Task: estimate the r²SCAN+D3(BJ)-ATM result for triclinic ordered MgSn0.25Ge0.25Si0.5N2 (P1, triclinic) (remark: doubtful: it includes the strain energy of another functional's geometry).
Answer: formation energy referenced to the P21 phases of Mg2GeSiN4 and Mg2SnSiN4 5.672 meV/atom